Formula  Space group  Case  Theory  Energy relative to the unstrained cell [meV/atom]  Mean in-plane stress, positive in tension [GPa]
tetragonal Ag$_2$S$_4$SnZn  I$\bar{4}$2m  +1.5% biaxial strain in the (001) plane  WC  1.620  0.755